DFT results

We ran PBE on CdSnPBi (space group R3m, No. 160) and found that its lattice constant a is 4.482 Å, its lattice constant c is 22.41 Å, its density is 6.018 g/cm³, its mean distance to the nearest neighbour is 2.650 Å and its shortest distance between two atoms is 2.524 Å. We ran SCAN on a Bi-on-Sn substitution in SnMg2GeO6 (space group R3, No. 146) (1-in-4 replacement) and found that its net spin moment of the cell is 1 μB and its largest spin moment on one atom is 0.177 μB. We ran PBE on Li4Zn3CdAs4 (space group P-43m) and found that its mean electron effective mass is 0.03 m_e. We ran PET-MAD-S 1.6 (machine-learned potential) on ZnGeN2 (space group P21/c, No. 14) and found that its formation energy is -0.3 eV/atom. We ran PBEsol on a neutral As-on-Sb antisite defect (next to 3 Al and 1 B) in Al4B2As3Sb3 (space group P3m1, No. 156) (calculated in a cell of 36 atoms) and found that its mean outward shift of the defect site's first shell of neighbours is -0.161 Å and its largest shift of a host atom is 0.163 Å. We ran PBE on the (11-20) surface of ZrTaCN (space group R3m) (4.8 Å film) and found that its surface energy is 2.9 J/m2. When Al4PSbAs2 (space group Pm) is calculated with RPBE (remark: doubtful), the hole mass (harmonic mean over directions) is 0.375 m_e. When NiAs-type TiAs (-0.8% biaxial strain in the (0001) plane) is calculated with PBEsol, the lattice constant a is 3.583 Å and the lattice constant c is 6.113 Å. In experiments on unstrained TiAs (β, NiAs type, P63/mmc), a = 3.64, c = 6.15 Å.